Computed values

Zr2N2O [C2/m, No. 12] was studied in HSE06, where its ρ equals 5.157 g/cc, its mean nearest-neighbour distance equals 2.085 Å, its length of lattice vector a equals 11.34 Å, its unit-cell parameter b equals 3.924 Å, its c equals 7.716 Å and its lattice parameter β (conventional cell) equals 121.9 degrees.
PbCdCu2S2Se2 [C2, No. 5] (on the lattice of Cu2CdGeS2Se2) was studied in HISS+SOC (remark: doubtful), where its calculated energy band gap equals 0.76 eV.
BiCa2I [R-3m, No. 166] was studied in PBEsol (remark: doubtful), where its one-third of the trace of the high-frequency dielectric tensor equals 7.899 and its n_avg (long-wavelength limit, mean over directions) equals 2.811.
CuLa2Sr [P4mm, No. 99] was studied in r2SCAN, where its resistivity–mean free path product in the basal plane equals 17.74 10⁻¹⁶ Ω m² and its ρλ product along [001] equals 26.56 10⁻¹⁶ Ω m².
GaBiSe2Te [P21/m, No. 11] (at 3 GPa) was studied in HSE12s, where its calculated energy band gap equals 0.34 eV.
Ni2AuCa2 [Immm, No. 71] (on the lattice of Ca2RhNi2) was studied in r2SCAN, where its density of states within about 0.2 eV of the Fermi energy equals 0.530 states/eV per atom, its directionally averaged bare plasma frequency equals 3.898 eV and its (ρλ)_avg over directions equals 16.04 10⁻¹⁶ Ω m².
Within HSE06, In4GaP3As2 [R3m] (-1.5% uniaxial strain along [11-20]) is found to have a calculated energy band gap of 0.66 eV.
NiFe5 [P4/mmm, No. 123] (-1.5% uniaxial strain along [001]) was studied in HSE06 (remark: not the ground state), where its atomic volume equals 12.4 Å³ per atom.
Within r2SCAN, Zn3BeS2TeSe [Amm2, No. 38] is found to have a ΔEf of -0.82 eV per atom.
MgKRbH4 [I4mm, No. 107] was studied in r²SCAN+D3(BJ), where its ΔEf equals -0.37 eV per atom.
Within r2SCAN, ZnBeTe2 [Pmc21, No. 26] is found to have a ρ of 5.363 g/cc, a mean nearest-neighbour distance of 2.502 Å, a length of lattice vector a of 4.139 Å, a unit-cell parameter b of 7.201 Å, a c of 6.847 Å and a d_min(Zn–any atom) of 2.627 Å.
PtRh2Cu3 [P3m1, No. 156] (on the lattice of Ru3Rh2Pt) was studied in HSE06, where its calculated energy band gap equals 0.00 eV.